According to r²SCAN ΔSCF on r²SCAN+rVV10 geometries, a surface W atom (bonded to 2 O and 10 W, and to O of the adsorbate; 1.1 Å below the adsorbate-free surface's top heavy atom) beside the adsorbed product of the step H2O → OH* + H* (H2O dissociates at a bond to H) on W(110) with half a monolayer of O adsorbed at three-fold hollows in a (2×1) pattern (adsorbate coverage of 0.88 per nm²) (remark: its lab check passed, but had no case like this; the product may have lower forms) has a W 4f7/2 BE (vs. EF, one-point calibration to experiment) of 31.94 eV, a W 4f7/2 relative binding energy (substrate line set to zero) of 0.55 eV, an initial-state component of the W 4f7/2 binding energy shift with respect to the substrate line of 0.68 eV and a final-state (screening) contribution to the W 4f7/2 binding energy shift from the substrate line of -0.13 eV.
According to LAK ΔSCF on r²SCAN geometries, the mean line of the regular W atoms inside the electrode in a stack of amorphous Al2O3 between W(110) electrodes (remark: one small model of the interface; the stack has a lower, rebuilt form) has a W 4f7/2 core-electron binding energy (CEBE) from the Fermi level, with one-line calibration to experiment of 31.18 eV.
At the PBEsol ΔSCF on r²SCAN+rVV10 geometries level, a W atom (in Cl4W; bonded to 4 Cl, and to 2 Ir of the surface) of the adsorbed product of the step WCl5 → WCl4* + Cl* on adsorbate-free Ir (111) facet (adsorbate coverage of 0.98 per nm²) (remark: its lab check passed, but had no case like this; its calibration, in a metal, may not carry over; the product may have lower forms; about the mean of a spin-split line; less sure for a transition metal in a compound) shows a W 4f7/2 BE (vs. EF, one-point calibration to experiment) of 32.39 eV.
At the r²SCAN ΔSCF on r²SCAN+rVV10 geometries level, a W atom (in F5W; bonded to 5 F, and to O of the surface) of the adsorbed product of the step O-H* + WF6 → O-WF5* + HF on amorphous Al2O3 surface at a coverage of 7.2 OH per nm² (adsorbate coverage of 0.90 per nm²) (remark: its lab check passed, but had no case like this; one small patch, and a learned potential made the glass; the surface is metastable, as it has a lower form; its calibration, in a metal, may not carry over; the product may have lower forms; less sure, as electrons probably drifted into a level that the hole pulls down; functionals disagree widely; less sure for a transition metal in a compound) shows a W 4f7/2 core-level binding energy (CLBE, from the surface's pre-adsorption vacuum level, aligned to one measured peak) of 42.73 eV.
At the r²SCAN ΔSCF on r²SCAN+rVV10 geometries level, a W atom (in Cl3W; bonded to 3 Cl, and to 4 Rh of the surface) of the adsorbed product of the step WCl4* → WCl3* + Cl* (earlier: WCl5 dissociates at its bond to Cl) on adsorbate-free Rh (111) facet (adsorbate coverage of 1.01 per nm²) (remark: its lab check passed, but had no case like this; its calibration, in a metal, may not carry over; the product may have lower forms; less sure for a transition metal in a compound) shows a W 4f7/2 BE (vs. EF, one-point calibration to experiment) of 32.41 eV.
According to r²SCAN ΔSCF on r²SCAN+rVV10 geometries, a W atom (in C2H5Cl3W; bonded to C and 3 Cl, and to O of the surface) of the adsorbed product of the step O-WCl4* + BEt3 → O-WEtCl3* + BEt2Cl (earlier: WCl5 binds at O-H and loses Cl as HCl) on α-cristobalite SiO2 (101) with silanol number αOH = 4.9 nm⁻² (single silanols) (adsorbate coverage of 0.61 per nm²) (remark: its lab check passed, but had no case like this; its calibration, in a metal, may not carry over; the product may have lower forms; about the mean of a spin-split line; less sure for a transition metal in a compound) has a W 4f7/2 core-level binding energy (CLBE, from the surface's pre-adsorption vacuum level, aligned to one measured peak) of 40.74 eV.